Calculated properties

Formula; System; Method; Remark; Result
N on O's site in amorphous InGaZnO4; at an O site originally bonded to Ga at 1.83 Å, In at 2.11 Å, In at 2.18 Å, In at 2.27 Å; r2SCAN; "a learned potential made the glass; not checked against measurements, and a related check on crystals missed; a single hole may be bound too weakly; one site in one model"; effective correlation energy U -0.25 eV
low quartz (SiO₂); H_{O} defect; HSE06; "the host's gap may be too narrow; this method missed its lab check"; "transition level above valence band (+1/0) 4.98 eV; transition level below conduction band (+1/0) 2.84 eV; transition level above valence band (0/-1) 5.26 eV; transition level below conduction band (0/-1) 2.56 eV"